[HSE06] CuCo₂Ti₂ (100) in P4/mbm, tetragonal, film thickness 13.3 Å: density of electronic states g(E) within roughly 0.2 eV on either side of the Fermi level = 0.455 states/eV per atom
[HSE06] Ga₂Cu₃Pd₄, (101̄0)-oriented film, approximately 7 Å thick, indexed in the ordered unit cell, with Zn on the outermost Cu sites (remark: doubtful): density of electronic states g(E) within roughly 0.2 eV on either side of the Fermi level = 0.291 states/eV per atom
[PBEsol] Al₂FeMn, (110)-oriented film, ~8 Å thick, outermost Fe replaced by Cr: density of electronic states g(E) within roughly 0.2 eV on either side of the Fermi level = 0.754 states/eV per atom, spin polarization near E_F = 23.59 %, max. atomic spin moment m_s = 2.650 μB
[rev-vdW-DF2] PdNb₃, (010)-oriented film, ~9 Å slab cut parallel to {110} of the cubic parent structure, with Zr occupying the outermost Nb sites: density of electronic states g(E) within roughly 0.2 eV on either side of the Fermi level = 1.250 states/eV per atom
[r²SCAN] Sn₆Au₂Pd (100) in C2/m, monoclinic, film thickness 10.1 Å (remark: doubtful): density of electronic states g(E) within roughly 0.2 eV on either side of the Fermi level = 0.513 states/eV per atom
[HSE06] Au₅Pd₄ (100) in I4/mmm, tetragonal, film thickness 8.5 Å: density of electronic states g(E) within roughly 0.2 eV on either side of the Fermi level = 0.390 states/eV per atom
[PBEsol] Sn₆Au₂Mn (001) in Immm, orthorhombic, film thickness 21.4 Å: density of electronic states g(E) within roughly 0.2 eV on either side of the Fermi level = 0.519 states/eV per atom, spin polarization near E_F = -25.29 %, max. atomic spin moment m_s = 2.853 μB
[LDA] Zn₂Au₂Ti (110) in Cmcm, orthorhombic, film thickness 8.2 Å: density of electronic states g(E) within roughly 0.2 eV on either side of the Fermi level = 0.735 states/eV per atom
[HSE06] Ni₂PtCo₃Fe₄ (010) in Amm2, orthorhombic, film thickness 3.6 Å: density of electronic states g(E) within roughly 0.2 eV on either side of the Fermi level = 0.204 states/eV per atom, spin polarization near E_F = 3.24 %, max. atomic spin moment m_s = 3.357 μB
[PBEsol] V7Mo2 in C2/m, (100) surface, 17.9 Å film: density of electronic states g(E) within roughly 0.2 eV on either side of the Fermi level = 1.337 states/eV per atom
[LDA] VInO₄, (001)-oriented film, ~7 Å thick, outermost O replaced by Se: density of electronic states g(E) within roughly 0.2 eV on either side of the Fermi level = 0.427 states/eV per atom, spin polarization near E_F = 43.41 %, max. atomic spin moment m_s = 0.935 μB
[r2SCAN+D3(BJ)-ATM] VMgN₂ (101̄0) in R3̄m, rhombohedral, film thickness 4.2 Å: density of electronic states g(E) within roughly 0.2 eV on either side of the Fermi level = 0.256 states/eV per atom, spin polarization near E_F = 99.14 %, max. atomic spin moment m_s = 1.077 μB
[PBEsol] V₅Nb (101̄0) in P3̄m1, trigonal, film thickness 11.1 Å: density of electronic states g(E) within roughly 0.2 eV on either side of the Fermi level = 1.583 states/eV per atom
[PBEsol] AlNiCa, (010)-oriented film, approximately 8 Å thick, indexed in the ordered unit cell, with Pd on the outermost Ni sites: density of electronic states g(E) within roughly 0.2 eV on either side of the Fermi level = 0.403 states/eV per atom
[r2SCAN+SOC] Bi₂AuMg₆ (101̄0) in P6̄2m, hexagonal, film thickness 19.8 Å: density of electronic states g(E) within roughly 0.2 eV on either side of the Fermi level = 0.171 states/eV per atom
[PBEsol+SOC] SrFe2P2 in I4/mmm: density of electronic states g(E) within roughly 0.2 eV on either side of the Fermi level = 0.469 states/eV per atom